Computed values

r²SCAN gives HfTiNi2Si2 (space group Amm2) (-1.5% isotropic strain within the (001) plane) a unit-cell parameter a of 3.559 Å, a unit-cell edge length b of 3.459 Å, a c of 13.90 Å, a D_calc of 7.762 g cm⁻³, a mean distance to the closest neighbouring atom of 2.479 Å and a d_min(Ti–first shell) of 2.395 Å.